Simulation summary

We ran PW6B95-D3(BJ)//ωB97X-D3(BJ) on the gas-phase reaction HF + Si(OH)3(Si(OH)3) → SiH(OH)3 + SiF(OH)3 (second reactant: a molecular model of an oxygen vacancy, which is an Si-Si bond; surface modeled: silica) (remark: not checked against measurements) and found that its Δ$_{r}$H(298 K) is -173.1 kJ mol⁻¹.

We ran ωB97M-V//PBE0-D3(BJ) on the gas-phase reaction SnH3(OH) → SnH2 + H2O (remark: not checked against measurements) and found that its ΔH$_{rxn}$ at 298 K is 89.6 kJ mol⁻¹, its Gibbs energy change on reaction at 298 K and 1 bar is 51 kJ mol⁻¹, its Gibbs energy change on reaction at 500 K and 1 bar is 24 kJ mol⁻¹ and its Gibbs energy change on reaction at 700 K and 1 bar is -2 kJ mol⁻¹.

When the gas-phase reaction MoOF4 + Si(OH)2(OSiH3)2 → Mo(OSi(OH)(OSiH3)2)(OH)F4 (second reactant: a molecular model of a geminal silanol; surface modeled: silica) is calculated with PBE0-D3(BJ)//ωB97X-D3(BJ) (remark: not checked against measurements), the Δ$_{r}$H(298 K) is 7.6 kJ mol⁻¹.

We ran r2SCAN-D4//PBE0-D3(BJ) on the gas-phase reaction La(OEt)3 → LaH(OEt)2 + MeCHO (remark: not checked against measurements) and found that its ΔH$_{rxn}$ at 298 K is 246.9 kJ mol⁻¹.